Calculated properties

Q: What does HSE06 give for Sc2GeF8 [P4/nmm]?
A: The computed direct band gap is 6.03 eV.

Q: What does r²SCAN give for HfSiTe [P4/nmm]?
A: The modulus of rigidity (G) is 33 GPa and the tensile modulus is 79 GPa.